First-principles data

Within r2SCAN+rVV10, a neutral barium vacancy defect in BaAu₂S₂ (space group I4₁/amd, #141) (Ba-rich) is found to have a formation enthalpy of 7.14 eV. Within r²SCAN, a neutral germanium vacancy defect in A15 Mo₃Ge (space group Pm3̄n, #223) (Ge-rich) is found to have a formation enthalpy of 2.98 eV. A neutral Bi vacancy in Sr5Bi2O2 (space group P4/mmm) (site 1d at 0.5 0.5 0.5, Bi-rich) was studied in r2SCAN+rVV10, where its formation enthalpy equals 3.57 eV. Within r²SCAN, a neutral Cu vacancy in CuSi2P3 (space group Imm2) (Cu-rich) is found to have a formation enthalpy of 1.05 eV.